Calculated properties

We ran SevenNet-0 (machine-learned potential) on Cu2HfY (space group P4/mmm, #123) and found that its single-crystal elastic constant C44 is 33.67 GPa, its ν_H is 0.367, its longitudinal sound velocity v_l (polycrystalline) is 3.858 km s⁻¹, its transverse acoustic velocity v_T in polycrystalline form is 1.768 km s⁻¹ and its Debye temperature from elastic wave velocities is 223.1 K.
When Mo4Pt3Cu (space group Cmm2) is calculated with r²SCAN, the average DOS within approximately ±0.2 eV of the Fermi level is 0.621 states/eV per atom.
We ran DSH on YCsSe2 (space group R3m, #160) and found that its theoretical band-gap energy is 3.43 eV.
When TiAs2S6 (space group R3, #146) ((0001)-plane biaxial strain: +0.75%) is calculated with r2SCANh+SOC, the theoretical band-gap energy is 2.14 eV.
We ran GGA-PBEsol on Ba3Au2Cu2As4 (space group P-3m1) and found that its average volume per atom is 24.6 A^3/atom.
We ran GGA-PBEsol on C3Si5 (space group I-42m) (remark: doubtful: the gap is so narrow that the bands may be crossed or inverted) and found that its theoretical band-gap energy is 0.05 eV.
When PS2 (space group C2/m, #12) is calculated with r2SCAN+D3(BJ), the lowest zone-center optical phonon frequency (negative if imaginary) is -191.7 cm^-1.
When Hf2TiS4Se2 (space group P-3m1, #164) is calculated with r2SCAN+rVV10, the bulk elastic modulus is 38 GPa.
When Rb2AuH5 (space group I4mm) (+3.6% biaxial strain in the (001) plane, other dimensions held) is calculated with PET-MAD-S 1.6+D3(BJ) (machine-learned potential) (remark: without LO-TO splitting), the maximum zone-center phonon frequency (no LO-TO splitting) is 2106 cm^-1.
When Ti2ZnGa (space group P4/mmm) is calculated with DFT-LDA, the average DOS within approximately ±0.2 eV of the Fermi level is 0.875 states/eV per atom and the mean Fermi velocity ⟨v_F⟩ is 3.021 10⁵ m/s.
When IrCr2 (space group Fd-3m, #227) is calculated with DFT-LDA, the average DOS within approximately ±0.2 eV of the Fermi level is 0.716 states/eV per atom.
We ran r2SCAN+D3(BJ)-ATM on C2INO (space group P-1, #2) and found that its theoretical band-gap energy is 2.37 eV.
We ran revTPSS on ordered Mg0.6Hg0.4O (space group Immm, #71) (remark: doubtful: it includes the strain energy of another functional's geometry) and found that its formation energy is -1.68 eV/atom.
We ran HSE on Pt3Mo (space group Pmmn, #59) (remark: without LO-TO splitting) and found that its maximum zone-center phonon frequency (no LO-TO splitting) is 193 cm^-1.
When Zn3SnO (space group Pm-3m) is calculated with HSE, the average DOS within approximately ±0.2 eV of the Fermi level is 0.274 states/eV per atom.
When Zn5STe4 (space group I-4m2) is calculated with MS1, the hole conductivity effective mass (directional harmonic mean) is 0.233 m_0.
We ran SevenNet-0 (machine-learned potential) on ZnAgAu2 (space group C2/m, #12) (remark: doubtful: it relaxed to a cell whose proportions differ from the given one's by over 8%) and found that its formation energy is -0.14 eV/atom.
We ran HISS on Zn3Mg3S2Te4 (space group P3m1, #156) and found that its theoretical E_g (direct) is 1.841 eV and its hole conductivity effective mass (directional harmonic mean) is 0.366 m_0.
When InGaBAlAs4 (space group Pm, #6) (same cell size and shape as InGaBAlP4) is calculated with r²SCAN, the nearest-neighbor distance averaged over all atoms is 2.219 Å and the average distance from the As site to its first coordination shell is 2.283 Å.
When NbGe2 (space group I4/mmm, #139) is calculated with r²SCAN, the Debye temperature from elastic wave velocities is 509.3 K.
When Y2SbO2 (space group I4/mmm, #139) is calculated with GGA-PBEsol (remark: without LO-TO splitting), the maximum zone-center phonon frequency (no LO-TO splitting) is 545 cm^-1.
When ordered Mg0.5Zn0.5Te (space group Pmc2_1, #26) ((100)-plane biaxial strain: +1.2%) is calculated with r²SCAN (remark: without LO-TO splitting), the maximum zone-center phonon frequency (no LO-TO splitting) is 256 cm^-1.
We ran GGA-PBEsol on Th4Si3GeSe4 (space group C2/m) and found that its theoretical band-gap energy is 0.00 eV.
We ran GGA-PBEsol on IrTeS2 (space group C2/m) and found that its average DOS within approximately ±0.4 eV of the Fermi level is 0.300 states/eV per atom and its highest zone-center phonon frequency of the computed cell is 387.4 cm^-1.